First-principles data

Compound	Space group	Case	Method	Remark	Substitution energy [eV]
Sn₃AuBa₂	#69	aluminum incorporated on the tin sublattice (site 1 of 2), 1 in every 12 substituted	PET-OMat-S (machine-learned potential)	-	0.3
Ta₂O₅	#65	iron incorporated on the tantalum sublattice, 1 in every 8 substituted	WC	doubtful: it includes the strain energy of another functional's geometry	8.1
L12 Co₃Ta	-	tin incorporated on the cobalt sublattice, 1 in every 24 substituted	vdW-DF-cx	doubtful: it includes the strain energy of another functional's geometry	1.0
Ga₈NiMg₂	#65	aluminum incorporated on the gallium sublattice (site 2 of 3), 1 in every 24 substituted	DFT-PBEsol	-	0.1
In₄NP₃	#38	ruthenium incorporated on the indium sublattice (next to 4 P), 1 in every 16 substituted	TM	doubtful: it includes the strain energy of another functional's geometry	0.5
SiC₂N₄	#224	germanium incorporated on the nitrogen sublattice, 1 in every 16 substituted	DFT (LDA)	doubtful: it includes the strain energy of another functional's geometry	5.7
Sr2CaInN	P4/mmm	Pb substituting for Sr, 1 in 16	r2SCAN+SOC	doubtful: it includes the strain energy of another functional's geometry	1.1
Al₃Pd₄Hf	#166	niobium incorporated on the hafnium sublattice, 1 in every 4 substituted	DFT-r2SCAN	-	1.4
Ru₆NbTa₂Ti₃	#42	vanadium incorporated on the titanium sublattice (site 3 of 3), 1 in every 6 substituted	DFT-PBEsol	-	1.2
ordered Rb₁.₅K₀.₅NaBi	#156	selenium incorporated on the bismuth sublattice (site 1 of 2), 1 in every 8 substituted	SevenNet-l3i5 (machine-learned potential)	-	-1.2
Hf2Ti2CN3	P4/mmm	B substituting for C, 1 in 4	SCAN	doubtful: it includes the strain energy of another functional's geometry	0.7
Sc₃SbSe₂	#15	tellurium incorporated on the selenium sublattice (site 1 of 2), 1 in every 12 substituted	r2SCAN+SOC	doubtful: it includes the strain energy of another functional's geometry	1.0